First-principles data

| Formula | Space group | Theory | Wire-grid extinction ratio at 193 nm [dB] | Wire-grid transmittance at 193 nm [%] |
|---|---|---|---|---|
| Ag6Sn | R-3m | Meep, on r2SCAN | 8.4 | 21 |